Computed values

* ScTiAg4 (#123): rVV10 DOS within ~0.4 eV of EF 0.526 states/eV per atom, degree of spin polarisation around EF 12.16 %, highest spin moment of any atom 0.457 μB
* PbO (P63mc): rVV10 (remark: without LO-TO splitting) ω_max(Γ) 445 cm^-1
* Ca2La2IrRu3Sn4 (#42): PBEsol E_f -0.51 eV/atom
* calcite calcium carbonate (#167), P = 8 GPa: HSE06 lattice parameter a 4.949 Å, unit-cell edge length c 16.14 Å, mass density 2.914 g/cm³, average nearest-neighbor distance 1.482 Å, min. Ca–1NN distance 2.298 Å, maximum distance from Ca to its first-shell neighbors 2.298 Å [observed: CaCO3 (calcite, R-3c) at ambient pressure: a = 4.996, c = 17.086 Å (powder, precipitated at 50 C, no additive, XRD), density 2712 kg/m³]
* V4Cr (#166), sheared by +2.25% between the [11-20] and [0001] axes: mTASK DOS within ~0.2 eV of EF 1.242 states/eV per atom
* BaIrAsO6 (#149): LDA wavenumber of the lowest-lying optical phonon at the Brillouin zone centre (negative if imaginary) 93.81 cm^-1
* AlB3N4 (#215), uniaxial strain ε = -0.5% along [110]: PBEsol calculated band-gap energy 3.38 eV
* SrMgAu2Si2 (P-3m1): HSE06 bulk elastic modulus 79 GPa